Calculated properties

r2SCAN+rVV10 predicts that the reaction Zr-O + HCl → Zr-Cl + H-O of one molecule with one Zr-O bond in a-ZrO2 (state: pre-reaction complex, site: one bond selected for low TS energy, length: 2 Å, attacked Zr neighbours: 6 O, leaving O neighbours: 2 Zr, bond angle at leaving O: 146°) (remark: a learned potential made the glass; other bonds change too) has a d(Zr–O) between the attacked and leaving atoms of 2.08 angstrom, a Zr···Cl separation of the attacked centre and the guest molecule's Cl of 3.39 angstrom, a distance between the Cl of the molecule and the transferred H of 1.30 angstrom and a leaving O–transferred H separation of 2.05 angstrom.